First-principles data

MS2 gives Cs2Na2Mg4As3P [I4mm] (remark: doubtful: it includes the strain energy of another functional's geometry) a mixing energy relative to CsNaMg2P2 and CsNaMg2As2 in the P4mm structure of 6.441 meV/atom.